Task: estimate the HSE06 result for PdPt2Sb2 [R-3m] (+2% uniaxial strain along [1-100]).
Answer: density of states within about 0.2 eV of the Fermi energy 0.317 states/eV per atom, strain energy 1.516 meV/atom and uniaxial normal stress (compression negative) 1.324 GPa

Q: What does HSE06 give for MnCo2Ga3 [P4/mmm] (-2.4% biaxial strain in the (110) plane)?
A: The density of states within about 0.2 eV of the Fermi energy is 0.256 states/eV per atom, the spin polarisation near the Fermi level is -15.18 %, the largest single-site spin moment (m_max) is 4.177 μ_B, the strain energy is 28.73 meV/atom and the average in-plane normal stress (+ tensile, − compressive) is -9.081 GPa.